Si15Cl in Cm, far pair
functional: DFT-HSE06
calculated widest band gap in the vicinity of the Fermi level: 0.503 eV
calculated HOMO-LUMO gap: 0.503 eV

Ag3GeS4 in Pmn21, neutral Ge vacancy, 32-atom cell, from the pure elements
functional: r2SCAN+D3(BJ)-ATM
remark: doubtful: it includes the strain energy of another functional's geometry
ΔEf: 2.00 eV

PtNi₃Si₂ in P4mm, neutral missing nickel atom (VNi) (13-fold site), 24-atom cell, chemical potentials of the pure elements
functional: WC
remark: doubtful: it includes the strain energy of another functional's geometry
ΔEf: 1.23 eV

Mg₂AuGaSe₄ in I4̄2m
functional: SCAN0
calculated widest band gap in the vicinity of the Fermi level: 2.671 eV
calculated HOMO-LUMO gap: 2.671 eV

Ba₂Pt in R3̄m, (112̄0) surface, 13.5 Å thick layer
functional: DFT-HSE06
work function φ: 2.27 eV

Co₂Ga₂Sn in P3̄m1, neutral missing gallium atom (VGa), simulation box of 30 atoms
functional: DFT (LDA)
density of electronic states g(E) within roughly 0.4 eV on either side of the Fermi level: 0.833 states/eV per atom

In₈N₅P₃ in Pm, neutral interstitial copper atom (Cuᵢ), simulation box of 32 atoms
functional: DFT-r2SCAN
maximum displacement of a host atom from its unrelaxed position: 0.178 Å

Mg₄PbP₂As₂ in P4/mmm, neutral missing lead atom (VPb), 36-atom cell, chemical potentials of the pure elements
functional: DFT (LDA)
remark: doubtful: it includes the strain energy of another functional's geometry
ΔEf: 2.34 eV

Ta2Nb5Pd in I4/mmm
functional: DFT-r2SCAN
density of electronic states g(E) within roughly 0.4 eV on either side of the Fermi level: 0.983 states/eV per atom

ordered Sn₀.₂₅Ge₀.₂₅Si₀.₅O₂ in P2, neutral missing silicon atom (VSi) (site 1 of 2), simulation box of 24 atoms
functional: DFT-HSE06
average nearest-neighbor outward relaxation at the defect site: 0.177 Å
maximum displacement of a host atom from its unrelaxed position: 0.367 Å

Ba5ZnIn2 in Pbam, (010) surface, 21.2 Å film
functional: SOGGA
density of electronic states g(E) within roughly 0.2 eV on either side of the Fermi level: 0.885 states/eV per atom

InGa4Bi in F-43m
functional: MACE-MPA-0 (machine-learned potential)
elastic constant C11: 41.88 GPa
elastic constant C12: 42.09 GPa
elastic constant C44: 3.46 GPa

ordered Sn₀.₁₈₇₅Ge₀.₇₅Si₀.₀₆₂₅ in P3m1, neutral interstitial fluorine atom (Fᵢ), 48-atom cell, chemical potentials of the pure elements
functional: r2SCAN+D3(BJ)-ATM
ΔEf: -2.61 eV

Co₂AgAl in P6̄m2
functional: DFT-HSE06
calculated electronic band gap: 0.00 eV

chromium gallium carbide MAX phase, copper dopant on a chromium site (CuCr), 1 in every 16 substituted
functional: DFT-PBEsol
remark: doubtful
density of electronic states g(E) within roughly 0.4 eV on either side of the Fermi level: 0.789 states/eV per atom
electron spin polarization in an energy window around EF: 6.72 %
net spin magnetisation per cell: 2.329 Bohr magnetons
highest spin moment of any atom: 0.621 Bohr magnetons

Sc2BiSbTe6 in Cm
functional: HSEsol
calculated electronic band gap: 0.94 eV

InAlS3 in Cmc21
functional: HSE06+D3
calculated electronic band gap: 3.14 eV

CrZn₇Ir in Imm2
functional: DFT-r2SCAN
average distance d_avg from Zn to the 12 nearest atoms: 2.710 Å

Ta₅Nb₂ in I4/mmm, (001) surface, 11.5 Å thick layer
functional: DFT-HSE06
work function φ: 3.63 eV

FeAuSb₄ in P2₁/c, (010) surface, 6.4 Å thick layer
functional: DFT-HSE06
remark: doubtful
work function φ: 4.69 eV

Y₄SiSe₃ in I4/mmm, neutral missing selenium atom (VSe) (site 2 of 2), simulation box of 32 atoms
functional: DFT-r2SCAN
density of electronic states g(E) within roughly 0.4 eV on either side of the Fermi level: 0.357 states/eV per atom

SrMg₄Ge₃ in P4/mmm, neutral missing germanium atom (VGe) (8-fold site), simulation box of 32 atoms
functional: DFT-HSE06
density of electronic states g(E) within roughly 0.4 eV on either side of the Fermi level: 0.197 states/eV per atom

indium monotelluride-II, aluminum dopant on an indium site (AlIn), 1 in every 16 substituted
functional: DFT-HSE06
density of electronic states g(E) within roughly 0.4 eV on either side of the Fermi level: 0.393 states/eV per atom

Au2Pd3Sn2 in C2/m
functional: DFT-PBEsol
formation energy: -0.36 eV per atom

MgLa₇ in Fm3̄m, neutral missing magnesium atom (VMg), simulation box of 32 atoms
functional: HISS
density of electronic states g(E) within roughly 0.4 eV on either side of the Fermi level: 1.082 states/eV per atom

Ca₂LaZn₃ in P4/mmm, (110) surface, 10.2 Å thick layer
functional: BEEF-vdW
density of electronic states g(E) within roughly 0.2 eV on either side of the Fermi level: 0.961 states/eV per atom

Si₈CGe₇ in Pmm2
functional: DFT-r2SCAN
a-axis lattice constant: 3.822 Å
cell length b: 7.647 Å
unit cell dimension c: 10.79 Å

ZrHgS2 in C2/c, (100) surface, 12.4 Å film
functional: DFT-r2SCAN
remark: doubtful
ionization potential (IP): 5.24 eV

AgSO4 in P-1, neutral O interstitial, 36-atom cell
functional: DFT-HSE06
density of electronic states g(E) within roughly 0.4 eV on either side of the Fermi level: 0.246 states/eV per atom

TiCo₂Al₅ in I4/mmm, nickel dopant on a cobalt site (NiCo), 1 in every 8 substituted
functional: DFT (LDA)
remark: doubtful: it includes the strain energy of another functional's geometry
substitutional energy: -0.14 eV

Hg₃Zn₅FeSe₉ in Cm, close dopant pair
functional: DFT-PBEsol
remark: doubtful: the moment doesn't fit the electron count, so bands are partly filled on this k-mesh
net spin magnetisation per cell: 8.222 Bohr magnetons
highest spin moment of any atom: 3.260 Bohr magnetons

RuGa₂Al₆ in P31m, neutral ruthenium-on-aluminum antisite (RuAl) (13-fold site), simulation box of 27 atoms
functional: r2SCAN-L
density of electronic states g(E) within roughly 0.4 eV on either side of the Fermi level: 0.356 states/eV per atom